Computed values

In4P3Sb [No. 38], +2.4% uniaxial strain along [010]; GFN1-xTB (tight binding); strain-induced change in total energy 2.733 meV per atom; longitudinal stress in uniaxial tension (+) or compression (−) 1.305 GPa